A gallium-site vacancy in zinc-blende gallium phosphide [F-43m] (charge 0, spin 3/2, about Td symmetry, nucleus: Ga with 4 P at 2.36 Å, 4.58 Å from the atom with the most spin, mean of 12 alike) was studied in HSE06 hybrid DFT (remark: the isotropic part lacks core polarization), where its isotropic ⁶⁹Ga hyperfine coupling a equals -3.31 MHz and its axial ⁶⁹Ga hyperfine coupling b (A∥ = a + 2b) equals -0.10 MHz.
A vacancy–iron defect pair (V_N–Fe_Ga) in wurtzite gallium nitride (charge +3, spin 5/2, about C3v symmetry, nucleus: Ga with 4 N at 1.93 to 2.08 Å, 4.41 Å from the atom with the most spin) was studied in HSE06 hybrid DFT (remark: the isotropic part lacks core polarization), where its isotropic ⁶⁹Ga hyperfine coupling a equals 9.09 MHz and its axial ⁶⁹Ga hyperfine coupling b (A∥ = a + 2b) equals 2.06 MHz.
F on O's site next to a vacancy of Ga in beta-Ga2O3 [C2/m] (charge -1, spin 1/2, on the Ga site with 4 O at a mean 1.84 Å and the O site with 3 Ga at a mean 1.91 Å, about Cs symmetry, nucleus: Ga with 4 O at 1.83 to 1.87 Å, 3.23 Å from the atom with the most spin, mean of 2 alike) was studied in PBEsol on HSE06 geometries (remark: the isotropic part lacks core polarization), where its isotropic ⁶⁹Ga hyperfine coupling a equals -4.19 MHz and its axial ⁶⁹Ga hyperfine coupling b (A∥ = a + 2b) equals 0.39 MHz.
Interstitial F in InGaZnO4 [P2/m] (Ga and Zn ordered in rows, charge 0, spin 1/2, about Cs symmetry, nucleus: Ga with 5 O at 1.90 to 2.00 Å, 2.0 Å from the atom with the most spin) was studied in DD-PBE0 on HSE06 geometries (remark: the isotropic part lacks core polarization), where its isotropic ⁶⁹Ga hyperfine coupling a equals -117 MHz and its axial ⁶⁹Ga hyperfine coupling b (A∥ = a + 2b) equals -2.83 MHz.
A vacancy of Ga in zinc-blende GaAs [F-43m] (charge -1, spin 1, about C3v symmetry, nucleus: Ga with 4 As at 2.44 to 2.47 Å, 2.44 Å from the atom with the most spin, mean of 3 alike) was studied in DD-PBE0 on HSE06 geometries (remark: probably depends on the cell's size; the isotropic part lacks core polarization), where its isotropic ⁶⁹Ga hyperfine coupling a equals -13.7 MHz and its axial ⁶⁹Ga hyperfine coupling b (A∥ = a + 2b) equals 1.19 MHz.